Simulation summary

- Mn2LiSbN in No. 123, double counting: fixed, kelvin: 600: r2SCAN+DMFT at 600 K with a fixed double counting, paramagnetic band gap of the paramagnetic state from DMFT 0.0 eV, largest instantaneous local magnetic moment along one axis from DMFT 3.64 μB
- Cu3Pt2Ni3 in No. 166, double counting: fixed, bands: pbesol, kelvin: 600: PBEsol+DMFT at 600 K with a fixed double counting, paramagnetic band gap of the paramagnetic state from DMFT 0.0 eV, DMFT mass enhancement 1/Z 1.67, Sommerfeld coefficient γ per formula unit from DMFT 43.2 mJ/(mol K²), largest long-lived local moment along one axis in paramagnetic DMFT 0.30 μB, largest instantaneous local magnetic moment along one axis from DMFT 1.04 μB